r2SCAN+rVV10 predicts that a surface O atom (bonded to 3 Al; 1.3 Å below the surface's top heavy atom; one of 8 alike) of bare a-Al2O3 surface (remark: one small patch, and a learned potential made the glass) has a shortest bond length O-Al of 1.75 Å and a longest bond length O-Al of 1.78 Å.